Calculated properties

compound & symmetry & theory & calculated absorption edge offset above E$_g$ [eV] & photon energy hν at the 10 per micron onset of direct absorption [eV] & linear absorption coefficient (direct transitions, 589 nm) [per μm] & ideal solar cell efficiency for a 0.5 μm thick absorber with direct absorption only [%] \\
\hline
LiCo2TeO6 & P1 & r²SCAN+U shifted to the HSE06 gap & 0.42 & 2.32 & 0.00 & 13.6 \\
FeSnF4 & C2/c & r²SCAN+U shifted to the HSE06 gap & 0.04 & 3.64 & 0.00 & 10.2 \\